The etch step HF(g) → F (on 3 Nb) + H (on 3 Nb) (HF breaking its H-F bond) on clean Nb(110) (surface unit cell of 1.23 nm²) was studied in r²SCAN+rVV10 (remark: not checked against measurements), where its adsorption energy of the unreacted molecule (negative = exothermic) equals -0.42 eV and its energy of the product relative to the separated reactants equals -2.79 eV.
Within RPBE//r²SCAN+rVV10, the reaction Ge2H6(g) + H* → GeH3* + GeH4(g) (exchange with a surface group; the molecule's Ge atom gives one of its own H atoms to the leaving group, and takes the surface's) at a surface Si atom on H-covered Si(111) (1.15 nm² cell) (remark: not checked against measurements) is found to have a precursor-state adsorption energy before reaction (negative = bound) of 0.14 eV, a reaction energy from separated reactants to separated products of 0.07 eV, an E(adsorbed products) − E(separated reactants), before desorption of 0.19 eV and an E_des (product) of -0.12 eV.